First-principles data

At the r2SCAN + defect scattering theory level, off-center H on Si's site in TiSi2 (space group Cmcm) (the 4c Si site whose nearest neighbor is Si at 2.51 Å) (remark: not checked against measurements) shows a Tr(Δρ0)/(3c) (c → 0) of 32.6 μΩ cm per at.%, a specific residual resistivity along the a axis (dilute limit) of 12.0 μΩ cm per at.%, a dilute-limit defect resistivity per at.% for current along b of 71.2 μΩ cm per at.% and an out-of-plane (c-axis) residual resistivity per at.%, dilute limit of 14.7 μΩ cm per at.%.
According to r2SCAN+rVV10, pseudomorphic Ti on Al(100) (3 monolayers) has an E_vac − EF of 4.11 eV, a d_min(first layer–Al_sub) of 2.84 Å, an unsigned Hirshfeld spin moment per atom in the outermost layer of 0.88 μB and a d-band centre of the outermost atomic layer, referenced to the Fermi energy of 1.19 eV.
At the GGA-PBEsol level, the Al adatom on Al/V-terminated D022 Al3V(112) (bulk-terminated surface) (remark: not checked against measurements; uses lower magnetic states in which it wasn't relaxed; this ideal face wouldn't be stable in equilibrium) shows an E_f^eff at 300 °C (relative to stoichiometric bulk) of 0.67 eV.
According to CCSD(T)//ωB97X-D3(BJ), F⁺ fragment ion production via e⁻ + BF(OH) → B(OH) + F⁺ + 2e⁻ in the gas phase (remark: not checked against measurements) has a minimum energy thermochemically required for the reaction at 0 K of 22.30 eV.